Compound & Space group & Case & Theory & Remark & Result \\
\hline
MgFe2 & P63/mmc & - & HSE06 & - & density of states within about 0.4 eV of the Fermi level 0.479 states/eV per atom; spin polarisation near the Fermi level -40.86 %; largest spin moment on one atom 2.989 μB \\
trigonal Ga$_{5}$Al$_{3}$N$_{6}$As$_{2}$ & P3m1 & neutral N vacancy (VN) (site 3 of 6), 48 atoms per supercell & LDA & - & density of states within about 0.4 eV of the Fermi level 0.155 states/eV per atom \\
Co2FeAl & Fm-3m & Si substituting for Al, 1 in 8 & HSE06 & doubtful & density of states within about 0.4 eV of the Fermi level 0.262 states/eV per atom; spin polarisation near the Fermi level 1.34 % \\
orthorhombic VFeIrPt & Pmmm & Os on the Fe site ($\mathrm{Os_{Fe}}$), substitution level 1/8 & PBEsol & doubtful & density of states within about 0.4 eV of the Fermi level 0.822 states/eV per atom; spin polarisation near the Fermi level -31.57 %; net spin moment of the cell 10.15 μB; largest spin moment on one atom 2.287 μB \\
tetragonal HfCu$_{4}$Zn$_{4}$ & I4/mmm & - & r2SCAN & - & density of states within about 0.4 eV of the Fermi level 0.314 states/eV per atom \\
hexagonal ScV$_{2}$B$_{6}$ & P6/mmm & neutral Sc antisite on the vanadium site ($\mathrm{Sc_{V}}$), 27 atoms per supercell & HSEsol & - & density of states within about 0.4 eV of the Fermi level 0.190 states/eV per atom \\
La2SnSe5 & Pbam & - & LDA & - & density of states within about 0.4 eV of the Fermi level 0.183 states/eV per atom \\
tetragonal TaW$_{4}$Ge$_{2}$Si$_{8}$ & I4/mmm & Al on the Si site (AlSi) (site 2 of 4), 12.5% Al doping & SOGGA & - & density of states within about 0.4 eV of the Fermi level 0.239 states/eV per atom \\
cubic NiSn$_{2}$ & Fm$\bar{3}$m & neutral Ni vacancy (VNi), 24 atoms per supercell & rev-vdW-DF2 & doubtful & density of states within about 0.4 eV of the Fermi level 0.399 states/eV per atom \\
tetragonal TiPdNi$_{2}$Ge$_{2}$ & P4mm & As on the Ge site (AsGe) (next to 4 Ni, 4 Pd and 1 Ti), substitution level 1/8 & r2SCAN & - & density of states within about 0.4 eV of the Fermi level 0.643 states/eV per atom; spin polarisation near the Fermi level -16.83 %; net spin moment of the cell 6.361 μB; largest spin moment on one atom 0.766 μB \\
Nb7Mo & P4/mmm & neutral Nb vacancy (site 1 of 4), 32-atom cell & HSE06 & - & density of states within about 0.4 eV of the Fermi level 1.001 states/eV per atom \\
triclinic HfTaSe$_{2}$Te$_{2}$ & P$\bar{1}$ & neutral Te antisite on the Se site (TeSe) (next to 2 Hf and 1 Ta), 24 atoms per supercell & optPBE-vdW & - & density of states within about 0.4 eV of the Fermi level 0.484 states/eV per atom \\
monoclinic LaNi$_{6}$Cu$_{6}$ & C2/m & Co on the Ni site (CoNi) (12-fold site), substitution level 1/12 & PBEsol & - & density of states within about 0.4 eV of the Fermi level 0.883 states/eV per atom; spin polarisation near the Fermi level -14.10 %; largest spin moment on one atom 1.254 μB \\
tetragonal Ca$_{2}$CoPt$_{3}$Si$_{4}$ & P$\bar{4}$m2 & neutral Si vacancy (VSi) (site 2 of 3), 30 atoms per supercell & r2SCAN & - & density of states within about 0.4 eV of the Fermi level 0.456 states/eV per atom; spin polarisation near the Fermi level 3.14 %; largest spin moment on one atom 1.101 μB \\
cubic Sr$_{3}$LaFe$_{4}$O$_{12}$ & Im$\bar{3}$m & - & HSE06 & - & density of states within about 0.4 eV of the Fermi level 0.094 states/eV per atom; largest spin moment on one atom 3.763 μB \\
rhombohedral Ti$_{3}$Ni$_{4}$ & R$\bar{3}$ & Pt on the Ni site (PtNi) (8-fold site), substitution level 1/16 & HSE12s & - & density of states within about 0.4 eV of the Fermi level 0.528 states/eV per atom \\
Y5Pd4Ga & P4/mmm & neutral B interstitial, 40-atom cell & r2SCAN+rVV10 & - & density of states within about 0.4 eV of the Fermi level 0.551 states/eV per atom \\
tetragonal PdTeI & P4$_{2}$/mmc & Cu on the Pd site (CuPd), substitution level 1/8 & HSE06 & - & density of states within about 0.4 eV of the Fermi level 0.321 states/eV per atom \\
rhombohedral TaMo$_{7}$ & R$\bar{3}$m & - & vdW-DF-cx & - & density of states within about 0.4 eV of the Fermi level 0.545 states/eV per atom \\
trigonal La$_{3}$Co$_{2}$In$_{4}$ & P3 & - & HSE06 & - & density of states within about 0.4 eV of the Fermi level 0.543 states/eV per atom \\
tetragonal Sr$_{2}$PtZn$_{3}$Ge$_{4}$ & P$\bar{4}$m2 & neutral Ge vacancy (VGe) (site 1 of 3), 30 atoms per supercell & HSE06 & - & density of states within about 0.4 eV of the Fermi level 0.281 states/eV per atom \\
tetragonal Zr$_{4}$NbZn$_{5}$ & P4/mmm & neutral Zn vacancy (VZn) (site 1 of 3), 40 atoms per supercell & PBEsol & - & density of states within about 0.4 eV of the Fermi level 0.726 states/eV per atom \\
rhombohedral Hf$_{4}$InTe$_{8}$ & R$\bar{3}$m & neutral Hf vacancy (VHf) (site 2 of 2), 26 atoms per supercell & r2SCAN+SOC & - & density of states within about 0.4 eV of the Fermi level 0.348 states/eV per atom \\
tetragonal BaSr$_{3}$Pd & I4mm & - & HISS & - & density of states within about 0.4 eV of the Fermi level 0.651 states/eV per atom \\
BaAu3Ge & C2/m & Ag substituting for Au (4-fold site), 1 in 18 & HISS & - & density of states within about 0.4 eV of the Fermi level 0.334 states/eV per atom \\
monoclinic BaMgAu$_{2}$Zn$_{2}$ & C2/m & neutral O interstitial ($\mathrm{O_{i}}$), 24 atoms per supercell & HSE06 & - & density of states within about 0.4 eV of the Fermi level 0.320 states/eV per atom \\
Ti2MoP2 & P4/mbm & - & MS2 & - & density of states within about 0.4 eV of the Fermi level 0.564 states/eV per atom \\
rhombohedral ordered Ge$_{0.0625}$Si$_{0.9375}$ & R3 & Sb on the Si site (SbSi) (site 5 of 7), substitution level 1/30 & PBEsol & - & density of states within about 0.4 eV of the Fermi level 0.213 states/eV per atom \\
monoclinic Ti$_{8}$Al$_{4}$C$_{3}$N & P2/m & - & PBEsol & - & density of states within about 0.4 eV of the Fermi level 0.397 states/eV per atom \\
tetragonal MgPd$_{4}$In$_{3}$ & I4/mmm & - & optB88-vdW & - & density of states within about 0.4 eV of the Fermi level 0.343 states/eV per atom \\
tetragonal Ge$_{3}$C$_{2}$ & I$\bar{4}$m2 & In on the Ge site (InGe) (site 1 of 4), 8.33% In doping & SOGGA & - & density of states within about 0.4 eV of the Fermi level 0.090 states/eV per atom \\
trigonal TaMo$_{3}$Se$_{7}$Te & P3m1 & neutral Se vacancy (VSe) (site 2 of 7), 36 atoms per supercell & r2SCAN & - & density of states within about 0.4 eV of the Fermi level 0.163 states/eV per atom \\